DFT results

intermetallic CoAg(10-10) surface (R-3m, rhombohedral), film thickness 3.9 Å / BLYP / density of states within about 0.2 eV of the Fermi level 1.652 states/eV per atom / spin polarisation near the Fermi level -81.87 % / largest spin moment on one atom 1.916 μB